Calculated properties

1. lanthanum(III) tungstate (C2/c): r²SCAN strongest infrared line wavenumber 637 cm⁻¹, integrated molar absorption coefficient of the strongest IR band 3415 km/mol, total infrared intensity 14627 km/mol, highest polar LO phonon frequency 975 cm⁻¹